{"compound": "Cu10GaAl6", "space_group": "P-31m, trigonal", "method": "r2SCAN meta-GGA", "reflectivity at 450 nm [%]": 66, "reflectivity at 550 nm [%]": 63, "reflectivity at 633 nm [%]": 61, "reflectivity at 650 nm [%]": 61}
{"compound": "SrZn2Al3", "space_group": "P6/mmm, hexagonal", "method": "r2SCAN meta-GGA", "per-atom electron population of the occupied Zn(3d) states": 9.9, "barycentre of the filled part of the Zn 3d band referenced to the Fermi energy [eV]": -8.02, "per-atom electron population of the occupied Al(3p) states": 2.8, "barycentre of the filled part of the Al 3p band referenced to the Fermi energy [eV]": -3.41}
{"compound": "Co5Ir", "space_group": "P-62m, hexagonal", "method": "r2SCAN meta-GGA", "ε_2^inter(0.5 eV)": 65, "ε_2^inter(0.75 eV)": 34, "ε_2^inter(1 eV)": 33, "ε_2^inter(1.25 eV)": 44, "ε_2^inter(1.5 eV)": 49, "ε_2^inter(2 eV)": 39}
{"compound": "Ca6Mg5Al", "space_group": "Immm, orthorhombic", "method": "r2SCAN meta-GGA", "ε_2^inter(3 eV)": 5.9, "ε_2^inter(5 eV)": 1.9}
{"compound": "Ra2AuInO4", "space_group": "P4/mmm, tetragonal", "method": "r2SCAN meta-GGA", "mean Bader charge on radium atoms [e]": 1.59, "mean Bader charge on gold atoms [e]": 0.15, "mean Bader charge on indium atoms [e]": 1.96, "mean Bader charge on oxygen atoms [e]": -1.32}
{"compound": "LaAgPoS", "space_group": "R-3m, rhombohedral", "method": "r2SCAN+rVV10", "electron effective mass m_n* (density of states) [m_e]": 2.6, "N_C (300 K) [cm^-3]": 1.1e+20, "gap to the next-higher conduction band [eV]": 0.55, "hole effective mass [m_e]": 0.83, "hole density-of-states effective mass [m_e]": 2.1, "N_v at 300 K [cm^-3]": 7.7e+19}
{"compound": "ZnBeTe2", "space_group": "Pmn21, orthorhombic", "method": "HSE06 hybrid DFT", "calculated smallest valence-to-conduction band separation at the same k-point [eV]": 2.63, "calculated band gap in the presence of spin-orbit coupling [eV]": 2.35, "calculated min. direct gap (incl. SOC) [eV]": 2.35}
{"compound": "ScCo5Al4", "space_group": "P4/mmm", "method": "r2SCAN meta-GGA", "Sc 3d PDOS at E_F (states/eV/Sc atom)": 0.25, "Co 3d PDOS at E_F (states/eV/Co atom)": 0.33, "Al 3p PDOS at E_F (states/eV/Al atom)": 0.11}
{"compound": "SrGa2H2", "space_group": "P-3m1, trigonal", "method": "r2SCAN meta-GGA", "mean Bader charge on strontium atoms [e]": 1.48, "mean Bader charge on gallium atoms [e]": -0.17, "mean Bader charge on hydrogen atoms [e]": -0.57}
{"compound": "Re2O4Cl5", "space_group": "P1, triclinic", "method": "HSE06 hybrid DFT", "calculated band gap E_g [eV]": 2.2}
{"compound": "K2CdBr4", "space_group": "P21, monoclinic", "method": "r2SCAN+rVV10", "per-atom electron population of the occupied K(3p) states": 6.0, "occupied K 3p band center relative to the valence band maximum [eV]": -11.86, "per-atom electron population of the occupied Cd(4d) states": 10, "occupied Cd 4d band center relative to the valence band maximum [eV]": -6.94, "per-atom electron population of the occupied Br(4p) states": 5.7, "occupied Br 4p band center relative to the valence band maximum [eV]": -0.99}
{"compound": "ScZrFe2", "space_group": "P4/mmm, tetragonal", "method": "r2SCAN meta-GGA", "unscreened Drude ħω_p [eV]": 5.00, "lowest unscreened intraband plasma energy over electric-field directions [eV]": 4.82, "lowest plasmon frequency [eV]": 13.84, "fraction of incident sunlight absorbed by an opaque specimen [%]": 44, "luminous transmittance of a 10 nm thick film [%]": 27, "width of the energy range where the principal components of Re ε differ in sign [eV]": 0.00}
{"compound": "Y5Ru2In", "space_group": "I4/mcm, tetragonal", "method": "r2SCAN meta-GGA", "remark": "metallic, and in good metals electrons carry most of the heat", "Pugh's ratio B/G": 2.54, "speed of sound (longitudinal) [km/s]": 3.86, "transverse acoustic velocity [km/s]": 1.96, "average sound velocity [km/s]": 2.20, "Debye temperature [K]": 222, "minimum phonon thermal conductivity [W/m·K]": 0.50}
{"compound": "Mg5Rh4Ga2", "space_group": "P-1", "method": "r2SCAN meta-GGA", "N(E_F) [per eV per atom]": 0.25}
{"compound": "BaB2Se4", "space_group": "Cc, monoclinic", "method": "r2SCAN+rVV10", "mean Ba Bader volume [Å³]": 28.5, "mean B Bader volume [Å³]": 7.1, "mean Se Bader volume [Å³]": 31.5}
{"compound": "Pd2Cu3Au3", "space_group": "Immm", "method": "r2SCAN meta-GGA", "N(E_F) including spin-orbit coupling [per eV per atom]": 0.40}
{"compound": "C11H7O3Re", "space_group": "P-1, triclinic", "method": "HSE06 hybrid DFT", "calculated band gap E_g [eV]": 4.6}
{"compound": "BaCuP", "space_group": "Cmcm, orthorhombic", "method": "r2SCAN+rVV10", "magnitude of e²qQ/h at the Cu site [MHz]": 51.8, "highest-frequency Cu NQR line [MHz]": 26.4, "electric field gradient (EFG) V_zz at phosphorus nuclei [×10²¹ V/m²]": 0.63, "η_Q(P)": 0.36}
{"compound": "BaRh2Ga9", "space_group": "P6/mmm, hexagonal", "method": "r2SCAN meta-GGA", "ε_2^inter(3 eV)": 15, "ε_2^inter(5 eV)": 7.7}
{"compound": "Na2In2TeS6", "space_group": "C2/m, monoclinic", "method": "r2SCAN meta-GGA", "distance to the convex hull [meV/atom]": 32, "cohesive energy per atom [eV per atom]": 3.22, "density ρ [g/cm^3]": 3.86, "formation enthalpy with spin-orbit coupling [eV per atom]": -0.768}
{"compound": "C24H16Cu4N30", "space_group": "P-1, triclinic", "method": "HSE06 hybrid DFT", "calculated band gap E_g [eV]": 2.0}
{"compound": "monoclinic FeNbO4", "space_group": "P2/c", "method": "r2SCAN+U", "energy separation to the next valence band of the same spin [eV]": 0.13}
{"compound": "GeVMoO6", "space_group": "Pc, monoclinic", "method": "r2SCAN+U", "per-atom electron population of the occupied Ge(4s) states": 0.6, "occupied Ge 4s band center relative to the valence band maximum [eV]": -8.83, "per-atom electron population of the occupied Ge(4p) states": 0.9, "occupied Ge 4p band center relative to the valence band maximum [eV]": -6.17, "per-atom electron population of the occupied V(3d) states": 2.9, "occupied V 3d band center relative to the valence band maximum [eV]": -3.44}
{"compound": "BaYAu2", "space_group": "P4/mmm, tetragonal", "method": "r2SCAN meta-GGA", "width of the energy range where the principal components of Re ε differ in sign [eV]": 0.00, "average interband ε₂ between 800 and 2500 nm": 25}